Crystal, Symmetry, Method, ΔH_f [eV/atom]
OsCuO3, R-3c, r2SCAN+U, -0.96